Computed values

According to DFT (PBEsol), InGa3O6 [R3] (-2% biaxial strain in the (0001) plane) has a strain energy of 11.97 meV atom⁻¹ and an average in-plane normal stress (+ tensile, − compressive) of -8.920 GPa. According to DFT (PBEsol), Fe5Co3 [C2/m] (+2.4% biaxial strain in the (001) plane, other dimensions held) (remark: doubtful) has a strain energy of 18.61 meV atom⁻¹. According to PBE+D3(BJ), InSbNP [P3m1] (+1% biaxial strain in the (0001) plane) has a strain energy of 2.682 meV atom⁻¹ and an average in-plane normal stress (+ tensile, − compressive) of 1.922 GPa. At the DFT-LDA level, a two-dimensional crystal of ZrSeTe (both in-plane lattice constants changed by +1%) shows a strain energy of 1.155 meV atom⁻¹ and a mean normal membrane stress (tension positive) of 0.632 N/m. According to MEAM (force field), MnFeNi$_{6}$ intermetallic [P4/mmm] ((110)-plane biaxial strain: +2.4%) has a strain energy of 12.98 meV atom⁻¹ and an average in-plane normal stress (+ tensile, − compressive) of 7.459 GPa. According to MACE-MPA-0 (machine-learned potential), Zr$_{2}$Ni$_{2}$ZnGe (zirconium nickel zinc germanide) [Amm2] (-2% [010] uniaxial strain) has a strain energy of 3.565 meV atom⁻¹ and a uniaxial stress (+ tensile, − compressive) of -3.767 GPa. At the PBEsol+D3(BJ) level, Ga4P2AsSb [Cm] (+0.75% shear strain between [100] and [010]) shows a strain energy of 0.135 meV atom⁻¹ and a shearing stress of 0.255 GPa. At the PET-OMat-S (machine-learned potential) level, ordered InP$_{0.2}$Sb$_{0.8}$ [R3m] (shear strain of +4.5% between the [0001] and [1$\bar{1}$00] directions) shows a strain energy of 3.325 meV atom⁻¹ and a shearing stress of 0.711 GPa.